Calculated properties

With GGA-PBEsol, we obtain for Si_i^0 in Ge9Si5 (Cm) (supercell of 42 atoms, under silicon-rich conditions) a formation energy E_f of 3.5 eV.
Calculations on V_Y^0 (next to 2 Pt and 14 Zn) in Zn9Pt2Y3 (C2/m) (supercell size: 28 atoms, reference: pure elements) with GGA-PBEsol (remark: doubtful: it relaxed to a cell whose proportions differ from the given one's by over 8%) yield a formation energy E_f of 3.5 eV.
Calculations on CdCl2 (Fdd2) with r²SCAN yield an orientationally averaged effective hole mass (harmonic average) of 1.245 m₀.
With LDA, we obtain for a Ga2Mo3TiC2(11-20) slab (P3m1) (4.5-Å-thick slab) a DOS near EF (about ±0.2 eV) of 0.749 states/eV per atom.
With HISS+SOC, we obtain for Ag3PtAlGa (Pm) a DOS near EF (about ±0.4 eV) of 0.219 states/eV per atom.
With r²SCAN, we obtain for the (110) surface of Rb2Te5 (C2/m) (20.2 Å film) an ionization potential (IP) of 3.7 eV.
Calculations on the (010) surface of Ba2SnGe (Amm2) (10.3 Å film) with MGGAC yield a DOS near EF (about ±0.2 eV) of 0.649 states/eV per atom.
Calculations on P substituting for Se in MgPb4S4Se (C2/m) (1 in 5) with HSE yield a calculated largest energy gap near the Fermi level of 1.017 eV and a calculated ε(lowest unoccupied) − ε(highest occupied) of 0.000 eV.
With HSE, we obtain for Sc4Y2P2As3Sb (Cm) an average volume per atom of 22 Å^3/atom.
Calculations on V_Au^0 in In3AgAu2Ca3 (P31m) (supercell size: 27 atoms, reference: pure elements) with r²SCAN yield a formation energy E_f of 1.7 eV.
With HSE, we obtain for Ga5In3P2As6 (P1) a calculated largest energy gap near the Fermi level of 0.854 eV and a calculated ε(lowest unoccupied) − ε(highest occupied) of 0.854 eV.
With GGA-PBEsol, we obtain for a Ga4Rh5Fe(1 0 1) slab (P4/mmm) (11.7-Å-thick slab) a total magnetic moment per atom of 0.4 μ_B/atom.